First-principles data

* HfTe in I41md, (112) surface: r2SCAN+rVV10 surface energy γ 1.32 J/m2
* Ni3Mg10O16 in C2/m, (20-1) surface, non-spin-polarized: r2SCAN+U (remark: may be polar) surface energy γ 1.56 J/m2
* Hg2Au in P63/mmc, (11-20) surface: r2SCAN+rVV10 (remark: perhaps lowered by a distortion) surface energy γ 0.44 J/m2
* Sc3AsS3 in Pm-3m, (111) surface: DFT-r2SCAN surface energy γ 0.86 J/m2
* AgMg3PdP3O12 in C2/c, (11-2) surface: r2SCAN+rVV10 (remark: perhaps lowered by a distortion) surface energy γ 0.96 J/m2
* Ir7As5Te2Se9 in P1, (100) surface: r2SCAN+rVV10 (remark: may be polar) surface energy γ 1.27 J/m2
* AlPd4BaSi2 in P4/mmm, (102) surface: DFT-r2SCAN surface energy γ 0.93 J/m2
* ZnNi2Mg3Ac3 in P-62m, (10-10) surface, non-spin-polarized: DFT-PBEsol surface energy γ 0.93 J/m2
* rock-salt SnTe, (111) surface: r2SCAN+rVV10 surface energy γ 0.39 J/m2
* Os4Ta3Li in P4/mmm, (113) surface: DFT-r2SCAN surface energy γ 3.20 J/m2
* Zn3Be12Cu8Zr2Sc4 in C2/m, (110) surface: DFT-r2SCAN surface energy γ 1.99 J/m2
* Ti2Bi2O7 in P41212, (101) surface: DFT-r2SCAN surface energy γ 0.77 J/m2
* WLaB4 in Cmmm, (130) surface: r2SCAN+rVV10 surface energy γ 2.40 J/m2
* GaNi2Si in P21/m, (11-1) surface, non-spin-polarized: DFT-PBEsol surface energy γ 1.67 J/m2
* HfCu2I6 in P21/c, (100) surface: r2SCAN+rVV10 surface energy γ 0.09 J/m2
* ZnAg2SiS4 in Pc, (032) surface: DFT-r2SCAN (remark: perhaps lowered by a distortion) surface energy γ 0.36 J/m2
* Pa4N5Te3 in P4/nmm, (001) surface: DFT-r2SCAN surface energy γ 0.07 J/m2
* Sc2Pt2SnSb in P-4m2, (100) surface: DFT-r2SCAN surface energy γ 1.39 J/m2
* NiO2 in Fd-3m, (100) surface, non-spin-polarized: r2SCAN+U surface energy γ 1.59 J/m2
* Pt8CuAg15 in Cm, (021) surface: r2SCAN+rVV10 surface energy γ 1.54 J/m2
* NdOsSi3 in I4mm, (100) surface: DFT-r2SCAN surface energy γ 1.48 J/m2
* CoCaSi2 in P21/m, (101) surface, non-spin-polarized: DFT-r2SCAN surface energy γ 1.24 J/m2
* Hf3N4 in I4/mmm, (001) surface: DFT-r2SCAN surface energy γ 1.44 J/m2
* Cd4BeS5 in I-4, (210) surface: DFT-r2SCAN surface energy γ 0.47 J/m2
* FePd13 in C2/m, (021) surface: DFT-r2SCAN surface energy γ 1.62 J/m2
* MgZn2F6 in P42/mnm, (110) surface: DFT-r2SCAN surface energy γ 0.63 J/m2
* ZnAuCoHf in I-4m2, (101) surface: DFT-r2SCAN surface energy γ 2.03 J/m2
* TiO2 in Pnnm, (110) surface: DFT-r2SCAN surface energy γ 0.43 J/m2; vs experiment: TiO2 (rutile, P42/mnm): mean surface energy = 2.2 J/m² (anhydrous surface)
* Pt5Ta4Ge5 in I-4, (321) surface: DFT-r2SCAN (remark: may be polar) surface energy γ 1.97 J/m2
* Ti8C2N5 in Immm, (001) surface: DFT-PBEsol surface energy γ 1.82 J/m2
* Ta2Cd4O9 in P-3c1, (0001) surface: DFT-r2SCAN surface energy γ 0.60 J/m2
* Al7Cu24Sb in Amm2, (120) surface: DFT-r2SCAN surface energy γ 1.28 J/m2